Calculated properties

Compound	Symmetry	Case	Theory	Remark	Result
monoclinic (P21/c) Hf0.5Zr0.5O2 with Dy on 12.5% of the cation sites and compensating vacancies on 3.12% of the O sites	-	stress-free, one quasi-random Hf14Zr14Dy4O62 cell	r2SCAN+rVV10	-	O effective coordination number 3.4; average length of bonds to O 2.141 Å
clean Si0.75Ge0.25(001)-(2×1) surface, pseudomorphically strained to Si (−1.0% strain)	-	reaction PH3(g) → PH2* + H* (dissociative adsorption) at the two atoms of one dimer (bare Ge and bare Ge), surface cell area 2.36 nm²	r2SCAN+rVV10	this method missed its lab check on barriers; one random arrangement of the alloy; the adsorbed state is at another site	barrier height referenced to the adsorbed state 1.10 eV
cubic BAs	F-43m	C-for-B substitution, neutral charge state with 1 unpaired electron	PBEsol (partly with r2SCAN force constants) + T-matrix and Boltzmann transport	the same calculation in r2SCAN missed its lab check; leaves out scattering by the defect's spin or reorientation; rough, as its electronic state depends on the k-points; sensitive to a small gap between the defect's levels	lattice thermal conductivity at 300 K for a defect concentration of 1 × 10¹⁷ cm⁻³ 1250 W/(m K); lattice thermal conductivity at 300 K for a defect concentration of 1 × 10¹⁸ cm⁻³ 1170 W/(m K); phonon contribution to the thermal conductivity at 300 K with 1 × 10¹⁹ defects per cm³ 769 W/(m K); κ_L at 300 K with 1 × 10²⁰ defects/cm³ 247 W/(m K); 300 K lattice thermal conductivity at a defect density of 1E21 cm-3 82.5 W/(m K)
gaseous O2	-	name: oxygen	B2GP-PLYP-D3(BJ)//ωB97X-D3(BJ)	-	IE_ad 12.18 eV; AEA 0.33 eV